PBEsol run on AuAlSe2 (space group R-3m) finished: volume per atom = 23 Å³/atom